First-principles data

| Crystal | Space group | System | Theory | Remark | Result |
|---|---|---|---|---|---|
| zero-bias MIM junction of FE Hf0.5Zr0.5O2(111) (Pca2_1) with Ru(0001) on both sides | - | 6 cation planes thick, ordered alloy, hcp Ru strained to fit the film, abrupt single-domain model, polarization counted from cubic fluorite, with 1/2 O added and 1/2 H added for each outermost cation at its top interface, polarized away from the top interface | TASK on r2SCAN+rVV10 geometries | not checked against measurements | E_⊥ in the film (normal to the film plane, negative if opposing P) -2.0 MV/cm |
| hydroxylated anatase TiO2(001), with 4.7 terminal OH per nm², after adsorbing 4.7 HF per nm² | - | 1.28 nm² cell | rev-vdW-DF2//r2SCAN+rVV10 | a rebuilt layer, which a real surface needn't reach | vacuum level shift relative to the unmodified surface, referenced to the electrostatic potential deep in the slab -0.35 eV |
| *CH3CH(CH3)OH → *CH3CH(CH3)O + *H on Ir(111) predosed with fluorine to 11.6 atoms nm⁻² | - | 1.03 nm² cell | harmonic transition-state theory on optB88-vdW//rev-vdW-DF2 | the same calculation in rev-vdW-DF2 missed its lab check on clean surfaces' barriers; may be too fast, as any rise to the separated fragments isn't counted | log10(k_f/s⁻¹) at 200 °C -0.5; log10(k_f/s⁻¹) at 300 °C 1.8; log10(k_f/s⁻¹) at 400 °C 3.5 |
| wurtzite ZnO | - | substitutional Ti on the Zn site, charge +2, no free-carrier scattering, 1e20 defects/cm³ | HSE06 (partly with r2SCAN force constants) + T-matrix and Boltzmann transport | the same calculation in r2SCAN missed its lab check on dopants that give free carriers; the defect's scattering is probably a little low; the longest shear waves are probably too slow | avg. phonon-defect scattering rate (ΔIFC only, f = 0.5 THz) 0.026 ns⁻¹; avg. phonon-defect scattering rate (ΔIFC only, f = 1 THz) 0.27 ns⁻¹ |
| HF2⁻-induced splitting of SiF3-OSiH3 (SiO2 model cluster) at its Si–O bond under aqueous conditions | - | 3 further explicit waters, etchant at 1 mol/L, an alternative to the lowest path found, associative path | ωB97M-V/SMD//B3LYP-D4 | this method missed its lab check; rough, as a constrained structure stands in for a saddle | ΔG‡(25 °C, largest rise from reactants or any earlier minimum) 31.0 kJ/mol |
| non-crystalline SiO2 with 4.1 surface OH groups per square nanometer | - | reaction O-H* + SiH3Cl → O-SiH3* + HCl, 1.45 nm² cell | optB88-vdW//r2SCAN+rVV10 | r2SCAN+rVV10 missed its lab check on barriers; one patch of a glass that a learned potential made; the adsorbed and transition states count from slightly different forms of the surface; the reference surface relaxed to a lower form; the slab has a lower form | activation barrier from the adsorbed state 1.08 eV |
| Ag | Fm-3m, #225 | rhodium replacing silver at the intrinsic stacking fault on the (111) plane | RPBE on r2SCAN geometries | not checked against measurements | segregation energy at the site closest to the fault plane (negative = bound) 0.030 eV; E_seg at the most stable site near the fault, negative for binding 0.000 eV |
| F_i in amorphous InGaZnO4 generated with a cooling rate of 270 K/ps | - | at a site where it rests at charge -1 as a fluoride ion, with F bonded to Ga at 1.98 Å, In at 2.18 Å, Fermi level at the conduction band minimum, against ½F2 | hybrid DFT (HSE06) | a learned potential made the glass; not checked against measurements; one site in one model | E_form, charge state -1 -3.30 eV |